Calculated properties

With rev-vdW-DF2, we obtain for the band of the O-H stretch of OH bonded to Hf (the highest in wavenumber of 3 such; one mode per cell) at the reacting site after the step O-Hf(NEtMe)(OH)2* + H2O → O-Hf(OH)3* + HNEtMe (earlier: Hf(NEtMe)4 binds at O-H and loses NEtMe as HNEtMe, then H2O replaces the grafted group's NEtMe with OH, releasing HNEtMe (twice)) on α-cristobalite SiO2(101) with 4.9 single silanols per nm² (1.6 nm² cell) (remark: not checked against measurements; the product may have lower forms) a per-cell infrared absorption intensity for light polarized normal to the surface of 100 km/mol.

With HSE06 ΔSCF on r2SCAN+rVV10 geometries, we obtain for a surface O atom (bonded to 2 Hf, and to Zr of the adsorbate; 0.5 Å below the adsorbate-free surface's top heavy atom; one of 2 alike) beside the adsorbed product of the step O-H* + ZrCp(NMe2)3 → O-Zr(C5H5)(NMe2)2* + HNMe2 on hydroxylated monoclinic HfO2 (001) facet with 7.6 μ-OH groups per nm² (adsorbate coverage of 0.95 per nm²) (remark: its lab check passed, but had no case like this; the product may have lower forms) an O 1s core-level binding energy (CLBE, from the surface's pre-adsorption vacuum level, aligned to one measured peak) of 534.91 eV and an O 1s chemical shift referenced to the substrate's own O 1s line of -0.40 eV.